Simulation summary

1. LaRu2Ge2 (I4/mmm), (001) surface, another cut: r²SCAN surface energy 1.28 J/m²
2. trigonal NaNiPtSi3 (No. 164): r2SCAN+rVV10 shear modulus 22 GPa, Young's modulus 57 GPa
3. YBiAl2O6 (Pmc21), interstitial Na: the study of a defect (r2SCAN, against HSE06's band edges, with one trapped carrier's self-interaction removed) defect's formation energy in mid-gap, under the growth that favours it 4.69 eV, mid-gap cost of interstitial Na from its element 2.88 eV
4. monoclinic BiTi2O4 (No. 15): r²SCAN formation energy -2.77 eV per atom
5. kotoite-type cadmium orthoborate, F_O defect: a hydrogen-like model (on r2SCAN's band mass) (remark: a hydrogen-like estimate) F's donor level below the conduction-band bottom, by HSE06 0.06 eV, defect's deepest level by HSE06, from the nearer band edge 0.06 eV
6. trigonal Ni3InSn4Sb (No. 156), (0001) facet: r²SCAN adsorption energy of H by r2SCAN 0.05 eV, adsorption energy of CO by r2SCAN -0.89 eV, adsorption energy of H less that of CO by r2SCAN 0.95 eV
7. triclinic Ba7BiCu4Ir4O24 (No. 1): HSE formation energy -1.50 eV per atom
8. trigonal Zr6Ta5C10O2 (No. 164): r²SCAN net magnetic moment 0.00 μB per atom
9. orthorhombic Th2NiN (No. 63): DFT-LDA volume 18.5 Å³ per atom
10. rhombohedral BaSrTi2O6 (BST50) (No. 160): r²SCAN shear modulus 62 GPa, Young's modulus 162 GPa
11. orthorhombic Ni5Ga2C (No. 35): r²SCAN volume 10.8 Å³ per atom
12. rhombohedral Y15Zr22N40 (No. 166): r²SCAN net magnetic moment 0.00 μB per atom
13. monoclinic AgCuGaBS4 (No. 7): HSE calculated band gap 2.96 eV
14. MoB4 (P63/mmc): r2SCAN+rVV10 bulk modulus 292 GPa
15. rhombohedral LiZnIn7Te8 (No. 160): r2SCAN+rVV10 elongation of the equilibrium shape 1
16. triclinic NiMo2O7 (No. 2), (001) facet: r2SCAN+U+rVV10 ionization potential 8.62 eV